First-principles data

Q: What does rev-vdW-DF2 give for C2H5 adsorbed on Ru(0001)?
A: The nearest-neighbour C_ads–Ru_surf distance is 2.18 Å, the nearest-neighbour H_ads–Ru_surf distance is 1.96 Å, the longest C–H bond in the adsorbed species is 1.16 Å and the C–C bond distance in the adsorbate is 1.54 Å.